DFT results

r²SCAN+rVV10 predicts that AuAg$_{2}$Li$_{3}$At$_{6}$ [P31m, no. 157] (remark: doubtful: it includes the strain energy of another functional's geometry) has a ΔH$_{mix}$ relative to LiAgAt$_{2}$ (P3m1) and LiAuAt$_{2}$ (P3m1) of 2.336 meV atom⁻¹.